Calculations on LiF in Fm3̄m with r²SCAN+rVV10 yield a ΔE_f of -3.2 eV/atom. Experimentally, LiF (Fm-3m) has a formation enthalpy of -616 kJ/mol (rock salt).